Calculated properties

Calculations on B1 Nb11 Si11 Ta1 [Amm2] with r²SCAN yield an E_f of -0.60 eV atom⁻¹.

With r²SCAN, we obtain for hexagonal niobium diboride an E_f of -0.76 eV atom⁻¹. As measured, it has a formation enthalpy of -251.2 kJ/mol (298 K).

Calculations on MnFe5Al2 [P-4m2] with r²SCAN yield an incompressibility of 124 GPa.

With r²SCAN, we obtain for V4Au2C3 [P-3m1] a volumetric mass density of 10.25 g/cc, an energy above the convex hull of competing phases of 44 meV/atom, an atomisation energy per atom of 5.84 eV atom⁻¹ and a N(EF) of 0.60 per eV per atom.

With r2SCAN+rVV10, we obtain for As2 Li2 Mg1 Ni1 [I-42d] a highest magnetic moment on any atom of 1.07 μB, a saturation magnetisation μ_0M_s of 0.00 T and a min(E_non-FM) − EFM of -66 meV per magnetic atom.

With r²SCAN, we obtain for F4 Pr1 Tl1 [Pnma] a volumetric mass density of 7.07 g/cc and an energy above the convex hull of competing phases of 3 meV/atom.

With G₀W₀@r2SCAN, before the exciton, we obtain for K1 Se4 Tm1 Zr1 [Pnma] (remark: 4f levels left out) a computed fundamental gap from G0W0 without electron–hole interaction of 1.93 eV.

Calculations on Ru4 Se7 Te1 [P21] with r2SCAN+rVV10 yield a net spin moment of 0.00 Bohr magnetons per atom.

Calculations on orthorhombic neodymium cobalt oxide [Pnma] with r²SCAN yield a volumetric mass density of 7.75 g/cc and an energy above the convex hull of competing phases of -44 meV/atom. As measured, it has a density of 7.738 g/cm³ (perovskite, from unit-cell volume).

With r²SCAN, we obtain for the (01-15) surface of Hf2IrPdSnAs [R3m] (remark: may be polar) a surface energy of 1.89 J m-2.

With r2SCAN+rVV10, we obtain for the (10-1) face of I3 O1 Pa1 [C2/m] a surface energy of 0.12 J m-2.

Calculations on Al3 Si6 Y5 Zr1 [Cmmm] with r²SCAN yield a V/N of 19.7 Å³ per atom.

With G₀W₀@r2SCAN, we obtain for boron nitride (BN) [Fmm2] a bandgap calculated with G0W0 of 5.57 eV. Experimentally, BN (hexagonal, P63/mmc) has a band gap of 6.0 eV.

Calculations on Ti4Nb2SnB10S2 [P-6m2] with r²SCAN yield a V/N of 10.9 Å³ per atom.

Calculations on a neutral Vac_O center in As3 Na1 O12 Ti2 [R-3c] with r²SCAN yield a vacancy-induced Δμ_tot of 0.00 μB.

Calculations on Li2 Mg1 Se2 Si1 Te2 [Pc] with HSE06 yield a computed band gap of 2.83 eV.